Computed values

1. amorphous InGaZnO4 of low density (5.24 g/cm³), Zn atom (bonded to 4 O; 3.07 Å from the defect) at an O vacancy (charge +2; the missing O was bonded to 1 In, 1 Ga and 1 Zn; nearest metals In at 1.8 Å, Zn at 2.1 Å, Ga at 2.5 Å, Zn at 2.8 Å and Zn at 3.1 Å): HSE06 on r²SCAN geometries (remark: such values missed their lab check; a learned potential made the glass; includes a lasting rearrangement of the glass; the sign means little, as η is near 1) ⁶⁷Zn quadrupole coupling constant (C_Q) 26.1 MHz
2. a-SiO2 with a surface OH coverage of 4.1 per nm², reaction O-[C6H15Si]* + MoCl5 → O-MoCl4* + [C6H15Si]Cl at a full inhibitor layer of butyl(dimethylamino)dimethylsilane (bound by SiMe2(nBu)(NMe2) + H* → SiC6H15* + C2H7N; 2.1 per nm²), 1.45 nm² cell: r²SCAN+rVV10 (remark: not checked against measurements; one patch of a glass that a learned potential made; the slab has a lower form) adsorbed-product state energy with respect to the isolated reactants 0.60 eV
3. reaction Ru(EtCp)(dmpd)* + O* → Ru(cyclo[C(CH2CH2)CHCHCHCH])(dmpd)* + OH* on Ru(10-11), dmpd: 2,4-dimethylpentadienyl: harmonic transition-state theory on optB88-vdW//rev-vdW-DF2 (remark: the same calculation in rev-vdW-DF2 missed its lab check on barriers) log10 k_fwd (s⁻¹ per site, unit coverages) at 200 °C -3.2, log10 k_fwd (s⁻¹ per site, unit coverages) at 300 °C -0.5, log10 k_fwd (s⁻¹ per site, unit coverages) at 400 °C 1.3, log10 of the reverse rate coefficient in s⁻¹ per surface site at 300 °C, for unit coverages of the reacting species -23.6
4. H-terminated Si(001)-(2×1) with nonrebonded SB steps, reaction GeH4(g) + H* → GeH3* + H2(g) (exchange with a surface group; the molecule's Ge atom gives one of its own H atoms to the leaving group, and takes the surface's) at a surface Si atom at a step's edge, 4.73 nm² cell: r²SCAN+rVV10 (remark: not checked against measurements; the saddle covers only part of the step) Ea (relative to the adsorbed state) 2.07 eV, transition state energy with respect to the isolated reactants 1.87 eV, Eb,rev referenced to the adsorbed products 2.04 eV, maximum uphill energy along the full pathway through desorption, from any state to any later one 2.07 eV
5. a-HfO2 with a surface OH coverage of 6.7 per nm², methoxo(methyl)bis(methylcyclopentadienyl)hafnium adsorbed on a full inhibitor layer of (dimethylamino)trimethylsilane (bound by SiMe3(NMe2) + H* → SiC3H9* + C2H7N; 2.5 per nm²), less one molecule per cell,, 1.19 nm² cell: transition-state theory on ωB97M-V//r²SCAN+rVV10 (remark: not checked against measurements; one patch of a glass that a learned potential made; with estimated vibrations) kB T² d ln k_des/dT for molecular desorption at 250 °C 1.24 eV, base-10 logarithm of the rate constant for desorption of the intact molecule in s⁻¹ at 150 °C 4.0, base-10 logarithm of the rate constant for desorption of the intact molecule in s⁻¹ at 250 °C 6.8, base-10 logarithm of the rate constant for desorption of the intact molecule in s⁻¹ at 350 °C 8.7
6. bond scission of adsorbed CHCHCHC that gives CCHCHC* and H* on molybdenum (110): r²SCAN+rVV10//rev-vdW-DF2 (remark: not checked against measurements) reaction energy with each species adsorbed separately -0.38 eV